Within DFT-HSE06, Ti incorporated on the Ca sublattice (TiCa) in cubic calcium fluoride (remark: less sure for a partly filled d or f shell; the host's gap may be too narrow; this method missed its lab check) is found to have a (+2/+1) charge transition level above the VBM of 3.78 eV, a (+2/+1) charge transition level below the CBM of 5.66 eV, a (+1/0) charge transition level above the VBM of 5.95 eV and a donor ionization energy (+1/0) of 3.49 eV.

Lu-substituted wurtzite Al₀.₆₇Sc₀.₃₃N (16.7% cation-site substitution) (zero pressure, single Al₂₄Sc₁₆Lu₈N₄₈ SQS realization, uniform (no nucleation or domain walls) switching through the layered hexagonal structure) was studied in DFT-r2SCAN (remark: the same calculation in r2SCAN+rVV10 missed its lab check; real films switch at far lower fields), where its intrinsic coercive field from the maximum slope of the switching path, forward equals 10.1 MV/cm and its backward intrinsic coercive field (maximum-slope estimate from the switching path) equals 10.3 MV/cm.

An H atom (neighbours Ga at 2.18 Å (which has 4 O); nearest O at 2.31 and 2.44 Å) with the most spin in its sphere at interstitial H (charge 0; as H on metal; nearest metals Ga at 2.2 Å, In at 2.8 Å, Ga at 2.8 Å, Ga at 3.0 Å and Ga at 3.1 Å) in a-InGaO (In:Ga = 1:5) was studied in DFT-r2SCAN (remark: a learned potential made the glass; the structure isn't a minimum in HSE06; this form is never the stable one in HSE06), where its ¹H Fermi contact hyperfine coupling equals 1285 MHz, its ¹H HFCC (smallest-magnitude principal component) equals 1281 MHz, its middle eigenvalue of the ¹H hyperfine matrix (ordered by magnitude) equals 1283 MHz and its largest-magnitude eigenvalue of the ¹H hyperfine matrix equals 1292 MHz.

Within harmonic transition-state theory on r2SCAN+rVV10//rev-vdW-DF2, the reaction Ru(EtCp)(dmpd)* + O* → Ru(dmpd)* + cyclo[C(CH2CH3)(O)CHCHCHCH]* on Ru(0001) (dmpd: 2,4-dimethylpentadienyl) (remark: the same calculation in rev-vdW-DF2 missed its lab check on barriers; a lower path, on which other bonds change too, may exist; only an estimate, as no saddle converged) is found to have a base-10 logarithm of the per-site reverse rate constant in s⁻¹ at 300 °C and unit coverages of -17.1.

Within transition-state theory on rev-vdW-DF2//r2SCAN+rVV10, the reaction PH2(tBu) → PH2* + tBu* (PH2(tBu) = (tert-butyl)phosphine) on buckled-dimer p(2×2) phase of the clean (100) face of silicon (1.18 nm² surface unit cell, gas-phase pressure of 10 Pa) (remark: this method missed its lab check on sticking probabilities; a higher saddle may lie on the way; a lower path may exist; with estimated vibrations) is found to have a log₁₀ of the net reaction rate per surface site (s⁻¹) at 150 °C, side reactions ignored of -3.9, a log₁₀ of the net reaction rate per surface site (s⁻¹) at 250 °C, side reactions ignored of -0.7, a log₁₀ of the net reaction rate per surface site (s⁻¹) at 350 °C, side reactions ignored of 0.5 and a log₁₀ of the net reaction rate per surface site (s⁻¹) at 450 °C, side reactions ignored of 0.5.

a single Mo adatom at a close-packed step of Cu(100) was studied in DFT-PBEsol (remark: the same calculation in r2SCAN+rVV10 missed its lab check on metal adatoms; the adatom is metastable, as it's lower once it enters or rearranges the surface), where its energy change on adsorbing a free atom at the step's foot (negative if bound) equals -3.888 eV.

Within r2SCAN+rVV10, TaCl₅ adsorbed on OH-terminated amorphous SiO₂ (4.1 OH nm⁻²) (molecular adsorption, coverage 0.69 nm⁻²) (remark: this method missed its lab check; one small patch, and a learned potential made the glass; the surface is metastable, as it has a lower form) is found to have an electronic adsorption energy ΔE_ads, exothermic negative of -1.22 eV.

Within DFT-r2SCAN, Au incorporated on the Y sublattice (AuY) in cubic yttrium oxide in Ia-3, #206 (Wyckoff 24d, CN = 6 (O), d_avg = 2.28 Å) (remark: this charge state isn't settled) is found to have a closest gold–oxygen distance, charge state +3 of 2.01 Å and an off-center displacement of Au (charge state +3) of 0.80 Å.

Mg incorporated on the Ta sublattice (MgTa) in rock salt tantalum carbide was studied in DFT-PBEsol (remark: not checked against measurements), where its hydrostatic strain-induced shift in formation energy at ΔV/V = -1.5% equals -11 meV, its hydrostatic strain-induced shift in formation energy at ΔV/V = +1.5% equals 3 meV, its ΔE_f at -2% biaxial strain in the (001) plane equals -71 meV, its ΔE_f at +2% biaxial strain in the (001) plane equals -24 meV, its formation energy change ΔE_form (uniaxial stress ∥ [100], -1% strain) equals -9 meV and its formation energy change ΔE_form (uniaxial stress ∥ [100], +1% strain) equals -4 meV.

the cleavage by aqueous H₃PO₄ of the Si–N bond of Si(NH₂)₂-NH in cyclic Si(NH₂)₂NH(SiH₂NH)₂, a cluster model for silicon nitride (plus 3 explicit H2O, etchant conc. 1 M, proceeding associatively) was studied in r2SCAN-D4/SMD//B3LYP-D4 (remark: this method missed its lab check; the change with temperature is unreliable; ωB97M-V's Si-N barriers are far below those from measured etch rates), where its per-bond log10 TST rate (rate in s⁻¹) for 1 M etchant at T = 80 °C equals 9.8 and its per-bond log10 TST rate (rate in s⁻¹) for 1 M etchant at T = 160 °C equals 9.2.

Chevrel phase Mo₆InS₈ (cell and coordinates from the r²SCAN meta-GGA) was studied in LAK + Boltzmann transport with a constant mean free path (remark: not checked against measurements), where its orbital contribution to the transverse MR ratio (3-axis avg., B·λ = 100 T·nm) equals 1.3 %, its orbital contribution to the transverse MR ratio (3-axis avg., B·λ = 1000 T·nm) equals 42 %, its orbital Δρ_∥/ρ_0 averaged over three axes at Bℓ = 100 T·nm equals 0.72 % and its orbital Δρ_∥/ρ_0 averaged over three axes at Bℓ = 1000 T·nm equals 17 %.

Within rev-vdW-DF2, SiClI2 adsorbed on Ni/Si-terminated NiSi(111) is found to have a minimum adsorbate–surface Si–Ni distance of 2.19 Å, a minimum adsorbate–surface I–Si distance of 2.69 Å, an intra-adsorbate Cl–Si bond length of 2.08 Å and a maximum Si-I bond length within the adsorbate of 2.76 Å.

Within r2SCAN+rVV10 on rescaled rev-vdW-DF2 geometries, hydrogen interstitial in the subsurface region of TaSi₂(10-12) (Si-terminated) (H coverage of 1.0 atoms/nm², most favorable site at most 2.15 Å beneath the surface) (remark: the same calculation in rev-vdW-DF2 missed its lab check on pure metals) is found to have an E_abs = E(host + H) − E(host) − ½ E(H₂, gas) of 0.54 eV and an energy with respect to surface-adsorbed H of 0.95 eV.

the reaction Al(Me-amd)(CH3)2* → Al(Me-amd)(CH3)* + CH3* on CoAl(110) (Me-amd: N,N'-dimethylacetamidinate) was studied in non-spin-polarized r2SCAN+rVV10//rev-vdW-DF2 in VASP (remark: the same calculation in rev-vdW-DF2 missed its lab check; these minima needn't be the lowest), where its forward reaction barrier relative to the local minimum directly before the TS equals 0.386 eV and its E_a,rev from the local minimum directly following the TS equals 0.654 eV.

Within r2SCAN+rVV10//rev-vdW-DF2, the reaction CH2N* → CH2* + N* on Al-terminated RuAl(100) (remark: not checked against measurements) is found to have a reaction energy with each species adsorbed separately of 0.30 eV.

A Zn atom (bonded to 4 O at 1.87 to 2.00 Å) in amorphous InGaZnO4 (defect-free, quenched sample 2) was studied in LAK on r2SCAN geometries (remark: such values missed their lab check; a learned potential made the glass), where its electric quadrupole interaction constant C_Q(⁶⁷Zn) equals -23.0 MHz.

Within rev-vdW-DF2, SiH₂(CH₃)₂(ads) → SiH₂CH₃(ads) + CH₃(ads) on Mo(110) (remark: not checked against measurements) is found to have a reaction energy with each species adsorbed separately of -0.56 eV.

MoO2Cl2 adsorbed on a full inhibitor layer of benzenethiol (bound by PhSH → C6H5S* + ½ H2; 2.8 per nm²) on clean (100) surface of TiN (1.78 nm² surface unit cell, gas-phase pressure of 10 Pa) was studied in transition-state theory on rev-vdW-DF2//r2SCAN+rVV10 (remark: not checked against measurements; with estimated vibrations), where its log₁₀ of the equilibrium fractional surface coverage of the undissociated molecule at 400 °C, reactions excluded equals -7.4.

Within r2SCAN-D4/SMD//B3LYP-D4, HF₂⁻-mediated Si–O bond scission in the SiO₂ model cluster SiF₃-OSi(OH)₃ in water (plus 3 explicit H2O, etchant conc. 1 M, proceeding associatively) (remark: this method missed its lab check) is found to have a ΔG of the reactant complex vs. separated reactants (25 °C) of -7.2 kJ mol⁻¹, a Gibbs free energy difference ΔG at 25 °C of transition state 1 (Si-F formation accompanied by H transfer) with respect to the sum of the isolated reactants of 0.3 kJ mol⁻¹, a Gibbs free energy of the first intermediate (adduct) relative to the separated reactants at 25 °C of -41.5 kJ mol⁻¹, a G(TS2) − G(separated reactants) for the Si–F bond-forming and H-transfer step at 25 °C of -13.3 kJ mol⁻¹, a second-intermediate free energy referenced to the free reactants (adduct, 25 °C) of -37.1 kJ mol⁻¹ and a G(INT3, adduct) − G(separated reactants) at 25 °C of -51.3 kJ mol⁻¹.

Within r2SCAN-D4//ωB97X-D3(BJ), the gas-phase dissociative ionization e⁻ + SiOF(OH) → SiOF⁺ + OH + 2 e⁻ (remark: not checked against measurements) is found to have a thermochemical onset at 0 K of 15.33 eV.

Within DFT-HSE06, monoclinic ZrO₂, space group P21/c, with Si substituted on 3.12% of the cation sublattice (zero stress, one Zr₃₁SiO₆₄ special quasirandom structure (SQS)) (remark: not checked against measurements) is found to have a computed energy band gap (counting any defect levels) of 5.38 eV.

Within HSE06 on r2SCAN+rVV10 geometries, polar orthorhombic (Pca21) Hf0.5Zr0.5O2 with Al on 6.25% of the cation sites, Ce on 3.12% of the cation sites and compensating vacancies on 1.56% of the O sites (stress-free, one quasi-random Zr15Hf14Al2CeO63 cell, uniform polarization reversal through the tetragonal structure) (remark: not checked against measurements; the tetragonal structure is distorted) is found to have a transition-state energy for polarization switching, relative to the initial polar state of 26.9 meV per formula unit.

Within ωB97M-V//PBE0-D3(BJ), the gas-phase reaction NbF4(SH) → NbF4 + SH (remark: not checked against measurements) is found to have a bond dissociation enthalpy (BDE) at 298 K of 262.7 kJ mol⁻¹, a Gibbs free energy of reaction at 298 K and 1 bar of 217 kJ mol⁻¹, a Gibbs free energy of reaction at 500 K and 1 bar of 185 kJ mol⁻¹ and a Gibbs free energy of reaction at 700 K and 1 bar of 154 kJ mol⁻¹.

An N atom (bonded to 3 Si at 1.71 to 1.76 Å; 1.8 Å from the defect's centre; 2.2 Å into the amorphous Si3N4 from the interface) at a Si dangling bond (backed by two N and one O) (charge +1; 1.9 Å into the amorphous Si3N4 from the interface) in a stack of SiO₂/Si₃N₄ was studied in DFT-HSE06 (remark: one small model of the interface), where its ground-state intrinsic atomic orbital (IAO) charge on the nitrogen atom equals -1.10 e.